Computed values

With HSE, we obtain for the Na$_\text{Ga}$ defect in β-gallium oxide (space group C2/m, no. 12) (gallium site having 6 oxygen neighbours, mean distance 2.00 Å, excess of spin-up over spin-down worth 1 μB at charge -1 and 0 μB at charge -2) (remark: the carrier changes its orbital on the way; such barriers missed their lab check, and real ones can be far lower) a classical barrier to electron trapping by the defect in charge state -1, from configuration-coordinate curves of 0.40 eV and an electron capture barrier from Marcus theory (initial charge state -1) of 0.63 eV. With HSE, we obtain for the W$_\text{Hf}$ defect in polar orthorhombic hafnium oxide (space group Pca2$_1$, no. 29) (total magnetization (μB): 1 for q = -5, 0 for q = -6) (remark: one charge is never the lowest (negative U); the same atoms are lower as another defect; an unsure charge correction; such barriers missed their lab check, and real ones can be far lower) a classical barrier to electron trapping by the defect in charge state -5, from configuration-coordinate curves of 0.29 eV and an electron capture barrier from Marcus theory (initial charge state -5) of 0.15 eV. With HSE, we obtain for P on N's site next to Sc on Ga's site in wurtzite GaN (space group P63mc) (net spin 1 μB at charge +1 and 0 μB at charge 0) (remark: the pair isn't bound at some charges; from an extrapolated curve; such barriers missed their lab check, and real ones can be far lower) a classical hole-capture energy barrier from the crossing of the configuration-coordinate curves, initial charge 0 of 0.02 eV and a Marcus-theory energy barrier to hole capture, initial charge 0 of 0.02 eV. With r²SCAN, we obtain for the N$_\text{O}$ defect in B1 magnesium oxide (total magnetization (μB): 1 for q = 0, 0 for q = -1) (remark: the carrier changes its orbital on the way; from an extrapolated curve; such barriers missed their lab check, and real ones can be far lower) a classical hole-capture energy barrier from the crossing of the configuration-coordinate curves, initial charge -1 of 0.07 eV. Calculations on the Mo$_\text{In}$–V$_\text{In}$ center in bixbyite indium oxide (space group Ia$\bar{3}$, no. 206) (6-fold O-coordinated In site (mean distance 2.19 Å) and 6-fold O-coordinated In site (mean distance 2.19 Å), total magnetic moment 1 μB for q = +3 and 0 μB for q = +2) with r²SCAN (remark: one charge is never the lowest (negative U); a lower electronic state was found; such barriers missed their lab check, and real ones can be far lower) yield a classical barrier to electron trapping by the defect in charge state +3, from configuration-coordinate curves of 0.00 eV. Calculations on the Cd$_\text{Si}$ defect in silicon-I (total magnetization (μB): 1 for q = -1, 0 for q = -2) with HSE (remark: the carrier changes its orbital on the way; such barriers missed their lab check, and real ones can be far lower) yield a classical barrier to electron trapping by the defect in charge state -1, from configuration-coordinate curves of 0.06 eV, an electron capture barrier from Marcus theory (initial charge state -1) of 0.07 eV and a Marcus-theory energy barrier to hole capture, initial charge -2 of 0.86 eV. With DD-r2SCAN, we obtain for the Cu$_\text{Sn}$ defect in rutile tin dioxide (space group P4$_2$/mnm, no. 136) (total magnetization (μB): 2 for q = -1, 1 for q = -2) (remark: such barriers missed their lab check, and real ones can be far lower) a classical barrier to electron trapping by the defect in charge state -1, from configuration-coordinate curves of 0.00 eV, an electron capture barrier from Marcus theory (initial charge state -1) of 0.01 eV, a classical hole-capture energy barrier from the crossing of the configuration-coordinate curves, initial charge -2 of 1.37 eV and a Marcus-theory energy barrier to hole capture, initial charge -2 of 1.08 eV. With DD-r2SCAN, we obtain for the V$_\text{O}$ defect in rutile titanium dioxide (space group P4$_2$/mnm, no. 136) (total magnetization (μB): 0 for q = +2, 1 for q = +1) (remark: depends on the cell's size; the host also self-traps holes; such barriers missed their lab check, and real ones can be far lower) a classical hole-capture energy barrier from the crossing of the configuration-coordinate curves, initial charge +1 of 1.75 eV. With HSE, we obtain for the Co$_\text{Y}$ defect in C-type yttrium oxide (Y site in a shell of 6 O, mean radius 2.28 Å, charge states -1 and -2 with net moments of 3 μB and 2 μB respectively, the -1 state being metastable) (remark: a real capture probably passes through an excited state; one vibration describes it poorly; such barriers missed their lab check, and real ones can be far lower) a classical barrier to electron trapping by the defect in charge state -1, from configuration-coordinate curves of 0.18 eV and an electron capture barrier from Marcus theory (initial charge state -1) of 0.11 eV. Calculations on vanadium replacing lanthanum in A-lanthanum oxide (total magnetization (μB): 1 for q = +1, 2 for q = 0) with r²SCAN (remark: from an extrapolated curve; such barriers missed their lab check, and real ones can be far lower) yield a classical barrier to electron trapping by the defect in charge state +1, from configuration-coordinate curves of 0.06 eV. With DD-r2SCAN, we obtain for the Ag$_\text{Zn}$–V$_\text{Zn}$ center in zincite (zinc oxide) (total magnetization (μB): 0 for q = -1, 1 for q = -2) (remark: a lower electronic state was found; from an extrapolated curve; such barriers missed their lab check, and real ones can be far lower) a classical hole-capture energy barrier from the crossing of the configuration-coordinate curves, initial charge -2 of 0.36 eV. Calculations on interstitial C in monoclinic ZrO2 (space group P21/c) (net spin 1 μB at charge +1 and 0 μB at charge 0) with HISS (remark: one charge is never the lowest (negative U); such barriers missed their lab check, and real ones can be far lower) yield a classical barrier to electron trapping by the defect in charge state +1, from configuration-coordinate curves of 0.02 eV and an electron capture barrier from Marcus theory (initial charge state +1) of 0.02 eV. With HSE, we obtain for Ga on As's site in zinc-blende GaAs (space group F-43m) (net spin 3 μB at charge +1 and 2 μB at charge 0) (remark: the spin is unsure; from an extrapolated curve; such barriers missed their lab check, and real ones can be far lower) a classical barrier to electron trapping by the defect in charge state +1, from configuration-coordinate curves of 0.63 eV. With HISS, we obtain for the Fe$_\text{Si}$ defect in 3C-silicon carbide (total magnetization (μB): 4 for q = 0, 5 for q = -1) (remark: from an extrapolated curve; such barriers missed their lab check, and real ones can be far lower) a classical hole-capture energy barrier from the crossing of the configuration-coordinate curves, initial charge -1 of 0.60 eV. Calculations on the C$_\text{S}$ defect in 2H-tungsten disulfide (total magnetization (μB): 0 for q = 0, 1 for q = -1) with HSE (remark: from an extrapolated curve; such barriers missed their lab check, and real ones can be far lower) yield a classical barrier to electron trapping by the defect in charge state 0, from configuration-coordinate curves of 0.79 eV and a classical hole-capture energy barrier from the crossing of the configuration-coordinate curves, initial charge -1 of 0.84 eV. Calculations on the Zr$_\text{Si}$–H$_\text{i}$ center in quartz (silica) (space group P3$_2$21, no. 154) (total spin moment of 1 μB in the 0 charge state and 0 μB in the -1 charge state, with a metastable structure in the -1 charge state) with HSE (remark: one charge is never the lowest (negative U); one vibration describes it poorly; such barriers missed their lab check, and real ones can be far lower) yield a classical barrier to electron trapping by the defect in charge state 0, from configuration-coordinate curves of 0.15 eV, an electron capture barrier from Marcus theory (initial charge state 0) of 0.03 eV and a Marcus-theory energy barrier to hole capture, initial charge -1 of 0.57 eV.